Calculated properties

According to r2SCAN meta-GGA, the (010) surface of W3Mo in Cmmm (6.7 Å film) (remark: doubtful: it includes the strain energy of another functional's geometry) has a surface energy γ of 3.45 J/m2.
At the DFT (PBE) level, the (100) B2Te5 surface in I4/m (8.0 Å slab) shows a surface energy γ of 0.15 J/m2.
At the r2SCAN meta-GGA level, the (110) surface of scandium indium nitride (Sc3In2N5) in I4/mmm (9.2 Å slab) (remark: doubtful: it includes the strain energy of another functional's geometry) shows a surface energy γ of 1.17 J/m2.
According to DFT (PBEsol), the (010) IrNiGeSi surface in Pmc2_1 (5.9 Å slab) has a surface energy γ of 2.77 J/m2.
According to DFT (PBE), the (11-20) surface of gallium aluminum phosphide (Ga3Al2P5) in R3m (3.9 Å slab) has a surface energy γ of 0.62 J/m2.
According to DFT (PBEsol), the (11-20) surface of hafnium molybdenum nitride (HfMoN2) in P-6m2 (8.8 Å slab) has a surface energy γ of 2.38 J/m2.
At the PET-OMat-S (machine-learned potential) level, the (100) surface of manganese arsenide (MnAs) in Pnma (5.4 Å slab) shows a surface energy γ of 1.55 J/m2.
At the DFT (PBE) level, the (100) SrBiO2I surface in Cmcm (11.7 Å slab) (remark: doubtful: it includes the strain energy of another functional's geometry) shows a surface energy γ of 0.90 J/m2.
At the DFT (PBEsol) level, the (110) gamma-TiAl surface (12.0 Å slab) (remark: doubtful: it includes the strain energy of another functional's geometry) shows a surface energy γ of 1.82 J/m2.
According to r2SCAN+SOC, the (110) surface of WCuAl4 in Cmme (6.7 Å film) (remark: doubtful: it includes the strain energy of another functional's geometry) has a surface energy γ of 1.51 J/m2.
According to DFT (PBE), the (100) surface of IrCuAl4 intermetallic in I422 (12.1 Å slab) (remark: doubtful: it includes the strain energy of another functional's geometry) has a surface energy γ of 1.53 J/m2.
At the DFT (PBE) level, the (010) FeB-type TiSi surface (7.3 Å slab) shows a surface energy γ of 1.91 J/m2.
At the r2SCAN meta-GGA level, the (111) Rb2SbCl6 surface in Fm-3m (5.8 Å slab) shows a surface energy γ of 0.08 J/m2.
According to DFT (PBEsol), the (11-20) surface of hafnium tantalum silicide (HfTaSi2) in R-3m (5.5 Å slab) has a surface energy γ of 2.14 J/m2.
Measurements on TiC (Fm-3m) find a mean surface energy of 1.19 J/m² (face). According to vdW-DF-cx, the (10-10) surface of TiC in P63/mmc (9.3 Å film) (remark: doubtful: it includes the strain energy of another functional's geometry) has a surface energy γ of 2.25 J/m2.
Experimentally, Fe (phase not stated) has a mean surface energy of 1.95 J/m² (crystal-vapour). According to DFT (PBE), the (001) surface of Fe in Fm-3m (3.4 Å film) (remark: doubtful: it includes the strain energy of another functional's geometry) has a surface energy γ of 2.07 J/m2.
According to r2SCAN meta-GGA, the (11-20) surface of Ce2NAs in R-3m (3.8 Å film) has a surface energy γ of 0.98 J/m2.
According to DFT (PBEsol), the (100) surface of InAlN2 in Pna21 (11.4 Å film) has a surface energy γ of 1.78 J/m2.
At the PW91 level, the (100) surface of β-MnO2 in P42/mnm (6.7 Å film) (remark: not the ground state) shows a surface energy γ of 1.07 J/m2.
According to DFT (PBEsol), the (001) rock-salt SnSe surface (11.9 Å slab) has a surface energy γ of 0.20 J/m2.
At the DFT (PBEsol) level, the (010) IrPtGeSi surface in Pmc2_1 (6.1 Å slab) shows a surface energy γ of 2.13 J/m2.
According to DFT (PBEsol), the (010) surface of lanthanum tantalum oxide (LaTaO4) in P2/c (17.0 Å slab) has a surface energy γ of 0.65 J/m2.
According to DFT (PBE), the (100) surface of TiMo3N2 in Imm2 (6.4 Å film) has a surface energy γ of 2.08 J/m2.
At the DFT (PBEsol) level, the (11-20) surface of magnesium zinc oxide (MgZn3O4) in R3m (4.8 Å slab) shows a surface energy γ of 1.16 J/m2.